Computed values

1. IrIn6 in P4/mmm, +3% biaxial strain in the (110) plane: PET-MAD-S 1.6 (machine-learned potential) (remark: without LO-TO splitting) top optical phonon 168 cm⁻¹
2. InAl4P4Sb in R3m, +3% uniaxial strain along [11-20]: DFT-PBEsol (remark: without LO-TO splitting) top optical phonon 441 cm⁻¹